Fe2CoNi3 [P-3m1] / EAM (force field) (remark: without LO-TO splitting) / highest phonon wavenumber at q = 0 (without LO–TO splitting) 304 cm-1
thallium nickel oxide TlNi₃O₆ [C2/m] / r2SCAN / formation energy per atom -1.0 eV/atom
ScPd₁₄Ag intermetallic [P4/mmm], neutral Pd-site vacancy (site 4 of 5), 32-atom supercell / r2SCAN / average outward breathing displacement of the defect's nearest neighbours -0.050 Å / maximum host-atom displacement 0.137 Å
Hg₂Zn₃SeTe₄(112̄0) slab [R3m], 4.4 Å thick layer / HSE06 / ionization energy 5.8 eV
lanthanum cerium indium germanide LaCe₃In₂Ge₄ [Amm2] / PBEsol / formation energy per atom -0.7 eV/atom
Hf3Cu4Si2 [P-62m], neutral Hf-on-Cu antisite (12-fold site), 27-atom cell / r2SCAN / average outward breathing displacement of the defect's nearest neighbours 0.063 Å / maximum host-atom displacement 0.155 Å
ruthenium boride Ru₃B [Cmcm], (110) face, 10.6 Å thick layer / HSE06 / DOS near E_F (about ±0.2 eV) 0.602 states/eV per atom
scandium phosphide Sc₃P [Pnma], substitutional Hf on the Sc site (3-fold site), on 1 of 24 sublattice sites / r2SCAN-L / DOS near E_F (about ±0.4 eV) 0.984 states/eV per atom
RuIr₃ intermetallic [Pm3̄m], (111) face, 11.0 Å thick layer / LDA / electron work function 5.7 eV
HfCrAl₄ intermetallic [Pmma] / PBEsol+DMFT / max. long-lived d moment (PM state) 1.066 Bohr magnetons / maximum short-time (τ = 0) d-shell moment 2.199 Bohr magnetons
ordered GaTe₀.₅S₀.₅, nanosheet / HISS (remark: doubtful) / ionization energy 5.6 eV
scandium silver cobalt fluoride ScAg₂CoF₇ [Imma] / HISS (remark: not the ground state; doubtful) / theoretical widest band gap in the vicinity of the Fermi level 4.179 eV / theoretical energy gap between occupied and unoccupied states 4.179 eV